First-principles data

crystal & symmetry & theory & remark & result \\
\hline
CuSe & P4/nmm & PET-MAD-S 1.6 (machine-learned potential) & doubtful: it includes the strain energy of another functional's geometry & total energy with respect to the P63/mmc structure 62.49 meV atom⁻¹ \\
SnSi3 & R3m & GW (G0W0 from PBE) & - & computed VBM–CBM gap 0.60 eV \\